Calculated properties

At the HSE06 on r²SCAN geometries level, a Ga atom (neighbours O at 1.81, 1.86, 1.87 and 1.89 Å; nearest metal Zn at 2.94 Å; 4.55 Å from the defect) at an O vacancy holding one H (charge 0; as H on metal; the missing O was bonded to 2 In and 1 Zn; nearest metals In at 2.1 Å, Zn at 2.5 Å, In at 2.5 Å, Zn at 2.6 Å and Zn at 3.7 Å) in low-density amorphous InGaZnO₄ (4.75 g/cm³) (remark: not checked against measurements; a learned potential made the glass; this method's Ga and In couplings were 30 to 70% too small in two measured radicals; the isotropic part lacks core polarization; this form is never the stable one in HSE06) shows an isotropic ⁶⁹Ga hyperfine coupling of 77.9 MHz, a principal ⁶⁹Ga hyperfine value (smallest in size) of 73.6 MHz, a principal ⁶⁹Ga hyperfine value (middle in size) of 73.9 MHz and a principal ⁶⁹Ga hyperfine value (largest in size) of 86.3 MHz.
According to DLPNO-CCSD(T)/CBS//B3LYP-D4 plus ωB97M-V/SMD solvation, the aqueous Si-Si cleavage reaction between HF and the SiH₂(SiH₃)-SiH₃ cluster model of silicon (1 extra explicit H2O, 1 M etchant, associative mechanism) (remark: this method missed its lab check) has a Gibbs energy of the reactant complex relative to the separated reactants (25 °C) of 23.9 kJ/mol, a Gibbs energy of the first transition state relative to the separated reactants (Si-F forms and H transfer, 25 °C) of 165.9 kJ/mol, a Gibbs energy of the second transition state relative to the separated reactants (Si-Si breaks and H transfer, 25 °C) of 165.2 kJ/mol and a Gibbs energy of the product complex relative to the separated reactants (25 °C) of -48.1 kJ/mol.
According to DFT-PBEsol, the band of the Mo-Cl stretch of Cl bonded to Mo (one mode per cell) at the reacting site after the step MoO2Cl2 → MoO2Cl* + Cl* on adsorbate-free InP(110) (computational cell 1.5 nm² in area) (remark: not checked against measurements; the product may have lower forms) has an infrared intensity (per cell, field normal to the surface) of 41 km/mol.
According to DFT (r2SCAN), migration of the carbon interstitial in tungsten silicide WSi₂ [I4/mmm, no. 139] (at the highest-energy saddle point for 3D diffusion, C coordinated by 4 Si and 4 W) has a Bader charge of C of -2.52 e and a Bader volume of C of 12.2 Å³.
At the ωB97M-V//r²SCAN+rVV10 level, the ligand transfer F* + NbCl5 → Cl* + NbFCl4, which hands Cl to a top Zn atom (originally bonded to 5 F) on (110) ZnF₂ surface (periodic surface cell, 1.65 nm² in area) (remark: not checked against measurements) shows an adsorption energy before reaction (negative if bound) of -1.69 eV, a reaction energy (from the separated reactants to the adsorbed products, before desorption) of -1.87 eV and a reaction energy (from the separated reactants to the separated products, in the surface's lowest form found) of -0.57 eV.
According to DD-RSH-CAM, Pd on Y's site in YAl3N4 [Cm] (an ordered alloy) (remark: less sure for a partly filled d or f shell) has a transition level above valence band (+3/+1) of 0.97 eV, a transition level below conduction band (+3/+1) of 3.29 eV, a transition level above valence band (+1/0) of 1.38 eV, a transition level below conduction band (+1/0) of 2.88 eV, a transition level above valence band (0/-1) of 2.22 eV and a transition level below conduction band (0/-1) of 2.04 eV.
At the RPBE on r²SCAN geometries level, Ca on Ti's site in TiB2 [P6/mmm] (remark: not checked against measurements; may not be converged with the cell's size) shows a solution energy (against bulk Ca and bulk Ti) of 4.07 eV.
At the PBEsol at r²SCAN's lattice level, the silicon-carbon pair (Si_Hf–C_O) in ordered Hf₀.₅Zr₀.₅O₂ [Pc, no. 7] (polar orthorhombic phase, Hf and Zr in alternate (001) planes, charge +2, at a 4-fold site of O, C1 symmetry, local vibrational mode: the 3rd highest of 3, shared by the defect's Si and C) (remark: its lab check passed, but had no case like this; may lie within the host's longitudinal optical band) shows a harmonic wavenumber of 823 cm-1.
According to HSE06 + one-dimensional multiphonon theory, the scandium-arsenic pair (Sc_Si–As_Si) in 4H-SiC (Si_h–Si_k site pair, M(q = +1) = 1 μ_B, M(q = 0) = 0 μ_B) (remark: such values missed their lab check badly, and real capture can be far faster) has a direct multiphonon capture cross-section at 300 K (hole capture at charge 0) of 1.2e-14 cm², a direct multiphonon capture cross-section at 150 K (hole capture at charge 0) of 1.8e-14 cm², a direct multiphonon capture cross-section at 450 K (hole capture at charge 0) of 8.9e-15 cm², a direct multiphonon capture coefficient at 300 K (hole capture at charge 0) of 1.1e-07 cm³/s and an activation energy of the capture cross-section near 300 K (hole capture at charge 0) of -0.02 eV.
According to harmonic transition-state theory on RPBE//rev-vdW-DF2, the reaction Al(CH3CH(CH2)CH3)(CH3)* → Al(CH3)* + CH3CH(CH2)CH3* on Al-terminated D023-ZrAl3(110) (remark: no saddle, as the path falls straight to the products) has a log10 of the backward rate constant in s⁻¹ (300 °C, per site at unit coverages) of 9.2.
At the rev-vdW-DF2 level, RhCp adsorbed on Si-terminated MnP-type RhSi(011) (axes b < a < c) precovered with 15.2 Si per nm² (1.58 nm² cell) (remark: this method missed its lab check on clean surfaces) shows a formation energy (against Rh(s), CH4(g) and H2(g)) of 4.32 eV and a change in adsorption energy from the clean surface (positive if weaker) of -0.13 eV.
At the hybrid DFT (HSE06) level, an interstitial C atom close to the interface between Al₂O₃ and 4H-SiC(0001) (3.6 Å into the 4H-SiC from interface 2, the C face, (000-1), of 4H-SiC against Al2O3, bonded to 1 C + 3 Si at charge +2, bonded to 1 C + 3 Si at charge -2) (remark: one site in one model) shows a net spin moment (charge state -2) of 0.00 μB, a length of the C atom's shortest bond, to C (charge state -2) of 1.511 Å and an intrinsic atomic orbital (IAO) charge of the C atom (charge state -2) of -0.86 e.